First-principles data

[HSE06] InAl₇N₈ in Cm, manganese incorporated on the aluminum sublattice, at the 4b lattice site of an ordered alloy, with 4 nitrogen neighbours averaging 1.90 Å from the site, atoms exchanged with the pure elemental phases (remark: a hybrid suits this metal reservoir poorly; not checked against measurements): formation energy for E_F in the middle of the band gap = 2.59 eV, preferred defect charge q with the electron chemical potential at mid-gap = -1 e, defect formation energy at the valence band maximum (q = +2) = 1.16 eV, defect formation energy at the valence band maximum (q = +1) = 1.60 eV, defect formation energy at the valence band maximum (q = 0) = 2.67 eV, defect formation energy at the valence band maximum (q = -1) = 4.86 eV
[r2SCAN+rVV10] Zn_3 on clean Ti-terminated TiN(111), lowest-energy geometry found, no chemical reaction with the support (remark: this method missed its lab check; the slab's magnetism may be an artefact): average adatom–adatom binding energy per atom of the cluster, isolated-adatom reference (positive = attractive) = 0.13 eV, ΔE per atom relative to bulk metal = -0.35 eV, binding energy per atom relative to free atoms (positive = bound) = 2.04 eV
[transition-state theory on PBE0-D3(BJ) with Lindemann falloff] gas-phase reaction SiH3F → SiHF + H2 (remark: the same calculation in ωB97M-V missed its lab check on main-group rates): log10 k (s⁻¹) at 300 °C in 100 Pa N₂ = -11.4
[harmonic transition-state theory on r2SCAN+rVV10//rev-vdW-DF2] elementary step *MoCl₄ + *BH₂ → *MoCl₃ + *BH₂Cl on the Mo(110) surface (remark: the same calculation in rev-vdW-DF2 missed its lab check on barriers; only an estimate, as no saddle converged): log10 of the forward reaction rate per site in s⁻¹ at unit coverages and 200 °C = -1.7, log10 of the forward reaction rate per site in s⁻¹ at unit coverages and 300 °C = 0.9, log10 of the forward reaction rate per site in s⁻¹ at unit coverages and 400 °C = 2.7, log10 k_b (s⁻¹ per site, unit coverages) at 300 °C = 13.1
[ωB97M-V//r2SCAN+rVV10] HfCp2Cl2 adsorbed on Si0.5Ge0.5(100)-(2×1), with one H on each dimer atom, undissociated, 0.82 molecules/nm² (remark: not checked against measurements; one random arrangement of the alloy): adsorption energy E_ads (negative = exothermic) = -0.77 eV
[r²SCAN] Al-terminated Os2Al3-type Os2Al3(001) with a flat, clean surface, termination whose next layer down is (Os) at a depth of 1.26 Å, minimal surface unit cell: Δd_12/d_12 = -7.3 %
[r2SCAN+rVV10] polar orthorhombic (Pca21) ZrO2 with Gd on 6.25% of the cation sites and compensating vacancies on 1.56% of the O sites, (001) film at +2% biaxial strain, one quasi-random Zr30Gd2O63 cell: V/N_cation = 35.36 Å^3, mean polar shift of the anions from ideal fluorite positions = 0.244 Å, average in-plane normal stress, (σ_1 + σ_2)/2, tension positive = 7.7 GPa
[RPBE] interstitial N at the Σ3 (111)[1-10] symmetric tilt grain boundary in CsCl-type NiAl, 1.76 solute atoms per nm² (remark: not checked against measurements): segregation energy relative to the equivalent site in bulk NiAl (negative if bound), most stable site = -1.08 eV
[r2SCAN+rVV10//rev-vdW-DF2] reaction Ru(EtCp)(dmpd)* → Ru(CH3C(CH)CHC(CH2)CH3)(EtCp)* + H* on Ru(10-15), dmpd: 2,4-dimethylpentadienyl (remark: the same calculation in rev-vdW-DF2 missed its lab check): intrinsic activation energy of the surface step, from the adsorbed reactant = 0.36 eV, E_TS − E(gas-phase reactant) = -4.34 eV
[r²SCAN] amorphous In-Ga-Zn-O (In:Ga:Zn = 2:3:1), In atom (neighbours O at 2.05, 2.09, 2.13, 2.18 and 2.39 Å; nearest metal Ga at 3.14 Å; 2.39 Å from the defect) at an O vacancy (charge +1; the missing O was bonded to 2 In, 1 Ga and 1 Zn; nearest metals In at 1.9 Å, Zn at 2.2 Å, In at 2.4 Å, Ga at 2.6 Å and Ga at 3.7 Å) (remark: a learned potential made the glass; it may ionize in a larger cell; this form is never the stable one in HSE06): atomic s spin population ρ_s in the PAW sphere = 0.003 electrons, on-site p spin magnetisation within the PAW radius = 0.000 electrons, local d spin magnetization in the PAW sphere = 0.000 electrons
[PBEsol (partly with r2SCAN force constants) + T-matrix and Boltzmann transport] zinc-blende InP, silicon in an interstitial position, defect charge +2, concentration 1e20 cm⁻³, carrier-phonon scattering not included (remark: the same calculation in r2SCAN missed its lab check on dopants that give free carriers; the defect's scattering is probably a little low): phonon heat conductivity at a temperature of 200 K = 32.1 W/(m·K), phonon heat conductivity at a temperature of 400 K = 17.1 W/(m·K), phonon heat conductivity at a temperature of 600 K = 11.6 W/(m·K)
[rev-vdW-DF2] cyclo[CH(SiI₃)CHCHCHCH]* → cyclo[CH(SiI₂)CHCHCHCH]* + I* on the Si-terminated (111) surface of NiSi₂: silicon-iodine distance in the activated complex (bond being broken) = 3.22 Å, magnitude of the imaginary frequency at the transition state in the rigid-slab approximation = 24 cm⁻¹, net Bader charge of the adsorbate at the transition state = -1.34 e, ZPE correction to the forward barrier = -0.04 eV
[DD-RSH-CAM + a hydrogenic model with r2SCAN's band mass] rhombohedral InSe, iodine incorporated on the selenium sublattice, Wyckoff 3a site, 3-fold coordinated by In, mean neighbour distance 2.65 Å (remark: this method missed its lab check): (1+/0) thermodynamic transition level above the valence band edge = 1.43 eV, (1+/0) thermodynamic transition level below the conduction band edge = 0.02 eV
[TASK on r2SCAN geometries] P42/mnm SnO₂ with [H_O] = 1.7×10²¹ cm⁻³ (3.12% of O sites), periodically doped with neutral impurities, r2SCAN cell parameters from before doping, excluding SOC (remark: not checked against measurements): E_F − E_C (undoped host with the same number of electrons in jellium) = 1.505 eV
[PBEsol ΔSCF on HSE06 geometries] amorphous Al2O3 on amorphous SiO2, O atom (bonded to 3 Al at 1.79 to 1.84 Å; 2.5 Å from the defect's centre; 5.2 Å into the amorphous Al2O3 from the interface) at an O vacancy (charge -2; 4.4 Å into the amorphous Al2O3 from the interface) in a stack (remark: atoms' shifts narrowly missed their lab check; one small model of the interface; includes a wider rearrangement of the stack): O 1s CLS vs. mean BE inside defect-free a-Al₂O₃ = -1.19 eV, initial-state contribution to the O 1s core-level shift relative to the mean line position inside defect-free amorphous Al₂O₃ = -1.00 eV, final-state shift ΔE_FS(O 1s) vs. the mean line inside a-Al₂O₃ without the defect = -0.19 eV
[LDA] La-substituted wurtzite AlN (8.33% cation-site substitution), film orientation (0001), -1% biaxial strain, Al₄₄La₄N₄₈ simulation cell, one quasi-random structure (remark: the same calculation in r2SCAN+rVV10 missed its lab check): ε_∞,⊥ = 5.01, out-of-plane optical dielectric constant (parallel to c) = 5.20
[HSE06] wurtzite GaN in P6₃mc, zinc in an interstitial position, q = +2: 4th to 6th shortest Zn–N interatomic distance = 2.54 Å, radial spring constant between zinc and the 4th to 6th closest nitrogen atoms = -0.5 eV/Å²
[HSE06 on r2SCAN geometries] amorphous In-Ga-Zn-O (In:Ga:Zn = 3:1:1), In atom (bonded to 5 O at 2.06 to 2.19 Å), defect-free, melt-quenched sample 3 (remark: such values missed their lab check, which had only other elements; a learned potential made the glass): ¹¹⁵In quadrupole coupling C_Q (eQV_zz/h) = 95 MHz
[PBEsol on r2SCAN+rVV10 geometries] H dopant on the O site at the 180° (010) domain wall in orthorhombic Pca2_1 HfO₂, sign-flipped tetragonal distortion, zero polar-layer shift, Pbca-like at the wall, q = +1, defect at x = 0.25, y = 0.75, z = 0.25 of the nonpolar parent cell, 3-fold O site, areal density 1/(53 Å²) on the wall, wall migration with oxygen passing through the plane of cations (remark: not checked against measurements; uncorrected for its images' field, which can attract the wall): activation energy of the single wall step that crosses the defect, taken in the easier direction = 0.759 eV, activation energy of the single wall step that crosses the defect, taken in the harder direction = 0.844 eV, overall barrier to wall passage through the defect, lower-barrier direction = 0.951 eV, overall energy barrier for the domain wall to pass the defect, harder direction = 0.952 eV
[PBEsol] Mn at the coincidence interface of Mo(110) with Ti-terminated TiN(111), one solute atom per 0.98 nm², matched at 14:13 surface cells, rotated by 0.8°, TiN strained by 0.2% and -2.7% (remark: the same calculation in r2SCAN missed its lab check; an idealized interface, with no sites tried inside the TiN): Δ(2γ_int) per solute atom in the Rice-Wang model, solute on the Mo fracture surface (negative = embrittling) = -0.21 eV
[HSE06] δ′-Ti₂N, r2SCAN-optimized geometry: ρ₀λ product along a (constant mean free path approximation) = 16.1 ×10⁻¹⁶ Ω m², ρ₀λ product along c (constant mean free path approximation) = 29.2 ×10⁻¹⁶ Ω m², ρλ (constant λ, from direction-averaged σ) = 18.9 ×10⁻¹⁶ Ω m²
[HSE06-D3//r2SCAN+rVV10] AlMe2Cl adsorbed on AlN(10-10), with one OH on each top Al and one H on each top N, undissociated, 1.08 molecules/nm² (remark: not checked against measurements; the surface is metastable, as it has a lower form): ΔE_ads relative to ½ [Al(CH3)2Cl]2(g) = -1.17 eV
[LAK on r2SCAN geometries] amorphous In-Ga-Zn-O (In:Ga:Zn = 4:2:3), O atom (neighbours Zn at 1.94 Å (which has 4 O), Ga at 1.99 Å (5 O), In at 2.06 Å (5 O); 2.38 Å from the defect) at an O vacancy holding one H (charge -1; as H on metal; the missing O was bonded to 3 In and 1 Zn; nearest metals In at 2.2 Å, In at 2.2 Å, Zn at 2.3 Å, In at 2.3 Å and Ga at 3.2 Å) (remark: such values missed their lab check; a learned potential made the glass; it may ionize in a larger cell; metals trap two of the electrons, and in HSE06 such forms are almost never as stable as charge +1; the sign means little, as η is near 1): oxygen-17 quadrupolar coupling C_Q = 4.04 MHz, quadrupolar asymmetry parameter η_Q = 0.95
[PBE0-D3(BJ)//ωB97X-D3(BJ)] gaseous TiCl, name: titanium monochloride: IE_v = 7.12 eV